Compound  Space group  Case  expt.  Method  Remark  Surface energy σ [J/m2]
Ga₃InN₄  Cm  (0 1 0) surface plane, 6.6 Å film  -  PBE  -  1.4
hcp Al  P63/mmc  (0001) surface, 11.7 Å film  Al (Fm-3m): mean surface energy 0.98 J/m²  PET-MAD-S 1.6 (machine-learned potential)  -  0.9
fluorite-type NiSi₂  -  (1 1 1) surface plane, 15.6 Å film  -  vdW-DF-cx  -  1.4
Ti₂SiGe  C2/m  (1 0 0) surface plane, 6.5 Å film  -  LDA  doubtful: it includes the strain energy of another functional's geometry  1.3
Bi₂O₂Se  I4/mmm  (1 0 1) surface plane, 7.4 Å film  -  PBEsol  -  0.5
SrSnP  P4/nmm  (1 0 0) surface plane, 8.6 Å film  -  PBEsol  -  0.8
Li3Ag  P63/mmc  (0001) surface, 7.0 Å film  -  RPBE  doubtful: it includes the strain energy of another functional's geometry  0.6
CoAl₆  C2/m  (0 0 1) surface plane, 12.7 Å film  -  PBE  -  0.9
alpha-Ta2C  P-3m1  (10-10) surface, 8.0 Å film  -  LDA  doubtful: it includes the strain energy of another functional's geometry  4.2
monoclinic KO₃Cl  P2₁/m  (0 1 0) surface plane, 11.2 Å film  -  revTPSS  doubtful: it includes the strain energy of another functional's geometry  0.2
Ti₂ZnSn  Pmmm  (1 1 0) surface plane, 11.8 Å film  -  PBEsol  -  1.4
Cd3Hg2S4Se  R3m  (11-20) surface, 8.5 Å film  -  PBE  -  0.2
B1 NbC  -  (0 0 1) surface plane, 6.7 Å film  NbC (Fm-3m): mean surface energy 2.35 J/m²  r2SCAN  doubtful: it includes the strain energy of another functional's geometry  1.5
Pb₅Se₃Te₂  C2/m  (1 0 0) surface plane, 19.4 Å film  -  PW91  doubtful: it includes the strain energy of another functional's geometry  0.4
MgS₂  R-3m  (11-20) surface plane, 4.0 Å film  -  r2SCAN  -  0.5
orthorhombic MgSiN₂  -  (1 0 0) surface plane, 13.3 Å film  -  PBE  -  1.8